Calculated properties

* CaRh$_{3}$GaSn (space group P$\bar{6}$m2): r2SCAN meta-GGA states at the Fermi level 0.53 per eV per atom
* Ba2FeUO6 (space group Fm-3m): r2SCAN+U net moment 0.60 μB per atom
* Cs$_{2}$Be$_{2}$F$_{7}$ (space group C2/m): r2SCAN meta-GGA net moment 0.09 μB per atom
* Sc$_{2}$CI$_{2}$ (space group P$\bar{3}$m1): r2SCAN+rVV10 mean electron mass 0.61 electron masses
* ScNb2Ga4 (space group I4/mmm): r2SCAN meta-GGA states at the Fermi level 0.34 per eV per atom
* Tl$_{2}$MnBr$_{4}$ (space group P2$_{1}$/m): r2SCAN+U+rVV10 Curie Weiss temperature -6.0 K
* La$_{3}$MgAl$_{2}$O$_{9}$ (space group P$\bar{3}$m1): r2SCAN meta-GGA wavelength (dip in reflectance) 750 nm, reflectance (dip in reflectance) 3 %
* Ag$_{3}$Fe(AsO$_{4}$)$_{2}$ (space group C2/m): r2SCAN+U shifted to the HSE06 gap refractive index at 589 nm (along b) 2.11, refractive index at 589 nm (at 30° from a) 2.12, refractive index at 589 nm (at 26° from c) 2.14
* Li$_{3}$BiS$_{3}$ (space group R$\bar{3}$): r2SCAN shifted to the HSE06 gap onset of direct absorption at 1 per μm 3.28 eV, computed onset above band gap 0.12 eV, onset of direct absorption at 10 per μm 3.49 eV, direct absorption at 589 nm 0.00 per μm, efficiency of an ideal solar cell 0.5 μm thick by direct absorption 2.4 %
* PdCu7 (space group Fm-3m): r2SCAN meta-GGA shear modulus 61.1 GPa, Young's modulus 163 GPa, Poisson ratio 0.34, density 9.57 g/cm³, hydrostatic bulk modulus 166 GPa, universal anisotropy index 1.4
* Ag2In (space group C2/c): r2SCAN meta-GGA states at the Fermi level 0.29 per eV per atom
* HgGeWO$_{6}$ (space group P312): r2SCAN meta-GGA nearest neighbours (Ge–O) 1.89 Å, nearest neighbours (W–O) 1.92 Å, nearest neighbours (Hg–O) 2.39 Å